First-principles data

Task: estimate the optB88-vdW on rev-vdW-DF2 geometries result for an ordered monolayer of the phosphonic acid C6H2F5O3P (R-PO(OH)2 → RPO3H* + ½ H2, R = pentafluorophenyl) on unfunctionalized TiN(100) (molecular coverage 3.2 nm⁻², 2 per periodic cell) (remark: this kind of calculation missed its lab check; such changes were mostly too negative; noisy by about 0.05 eV).
Answer: ΔWF upon coating 1.64 eV

Q: What does binary-encounter-Bethe (BEB) theory on G0W0 levels//ωB97X-D3(BJ) give for gaseous S(OEt)2 (name: diethoxosulfur) (remark: not checked against measurements)?
A: The electron-impact total ionization cross section (TICS) at 10 eV is 0.247 Å², the electron-impact total ionization cross section (TICS) at 12 eV is 0.760 Å², the electron-impact total ionization cross section (TICS) at 15 eV is 2.31 Å², the electron-impact total ionization cross section (TICS) at 20 eV is 6.21 Å², the electron-impact total ionization cross section (TICS) at 30 eV is 12.2 Å² and the electron-impact total ionization cross section (TICS) at 50 eV is 17.4 Å².

Task: estimate the rev-vdW-DF2//r²SCAN+rVV10 result for the etch step *PH2 + *PH → *P + PH3(g) (PH3 forming from PH2 and a neighbouring PH; once the site has reacted with 3 HF) on (110) face of GaP with no preadsorbed species (1.25 nm² supercell) (remark: not checked against measurements; the initial surface may have a lower form).
Answer: E_act 0.72 eV

Q: What does rev-vdW-DF2 give for cyclo-[C(CH2CH3)CH2CH2CH2CH2] on Al-terminated Ni2Al3(10-11)?
A: The shortest C–Al bond length between adsorbate and surface is 2.08 Å and the longest C-C bond length in the adsorbate is 1.56 Å.

Q: What does DD-r²SCAN give for a Zn dopant on an Al site paired with a Hf dopant on an Al site in corundum (aluminum oxide) (energetically preferred configuration in each charge state) (remark: not checked against measurements)?
A: The trap level E_t − E_v (0/+1) is 1.24 eV, the d(E_T − E_V)/dp, +1/0 level is -2 meV/GPa and the pressure coefficient of the (+1/0) transition level relative to the conduction band, as depth below the CBM is 52 meV/GPa.

Task: estimate the HSE06 hybrid DFT result for an Y dopant on a Hf site paired with a Ta dopant on a Hf site in monoclinic hafnia (charge +1, spin 1/2, about C1 symmetry, nucleus: Hf with 7 O at 2.06 to 2.18 Å, 2.15 Å from the atom with the most spin).
Answer: net unpaired spin inside the atomic Voronoi polyhedron -0.015 electrons, PAW-sphere s spin population of the atom -0.001 electrons, atomic p spin population ρ_p (PAW sphere) -0.001 electrons and d contribution to the site's PAW-sphere spin magnetisation -0.015 electrons

Task: estimate the r²SCAN + transition-state theory with a kT/h prefactor result for the •Ga≡As3 defect near the Al2O3/In0.5Ga0.5As(110) interface (1.2 Å into the In0.5Ga0.5As from interface 1, the upper (110) face of In0.5Ga0.5As against Al2O3, total charge 0, reaction: Ga-H → bare Ga + H in a nearby bond) (remark: one path at one site in one model; the bonds that change differ from those named; an end point may not be fully relaxed; the path dips below its end; not checked against measurements).
Answer: log10 of the ZPE-corrected reverse rate constant in s⁻¹ at 125 °C 9.6 and log10 of the ZPE-corrected reverse rate constant in s⁻¹ at 400 °C 11.2

Task: estimate the HSE06 on r²SCAN geometries result for a Ga atom (bonded to 5 O; 3.01 Å from the defect) at an O vacancy holding two H (charge 0; as two H on metals; the missing O was bonded to 2 In and 1 Ga; nearest metals Ga at 1.7 Å, In at 2.2 Å, In at 2.2 Å, In at 3.6 Å and Ga at 3.7 Å) in amorphous indium-gallium oxide (1:1 In:Ga) (remark: such values missed their lab check; a learned potential made the glass).
Answer: ⁷¹Ga QCC (C_Q) 9.4 MHz